* HfFeGe(100) (No. 129), 9.6 Å film: SevenNet-l3i5 (machine-learned potential) surface energy 1.94 J/m2
* Ti3Ru (Fm-3m), (110) surface, 4.4 Å film: PBEsol surface energy 2.06 J/m2
* TaSi2C3(110) (No. 36), 14.8 Å film: r2SCAN surface energy 2.49 J/m2
* LiLuSTe(11-20) (No. 156), 12.2 Å film: LDA (remark: doubtful: it includes the strain energy of another functional's geometry) surface energy 0.67 J/m2
* UCu2Ge2(100) (No. 139), 7.9 Å film: optB86b-vdW (remark: doubtful: it includes the strain energy of another functional's geometry) surface energy 1.94 J/m2
* MgZnIn(11-20) (No. 187), 13.9 Å film: r2SCAN surface energy 0.67 J/m2
* Ti2MoC3(001) (No. 62), 4.6 Å film: HSE06 (remark: doubtful: it includes the strain energy of another functional's geometry) surface energy 3.74 J/m2
* Hg3Zn2Te5 (I-4m2), (100) surface, 4.5 Å film: HSE06 surface energy 0.13 J/m2
* Ca4Mg(110) (No. 114), 14.9 Å film: HSE06 (remark: doubtful: it includes the strain energy of another functional's geometry) surface energy 0.43 J/m2
* Ta2MoGa(110) (No. 123), 9.4 Å film: HSE06 (remark: doubtful: it includes the strain energy of another functional's geometry) surface energy 2.26 J/m2
* 211 MAX phase Hf2AlC(11-20), 6.5 Å film: HSE06 (remark: doubtful: it includes the strain energy of another functional's geometry) surface energy 2.44 J/m2
* Zr3SnN(100) (No. 63), 6.9 Å film: r²SCAN+rVV10 surface energy 2.16 J/m2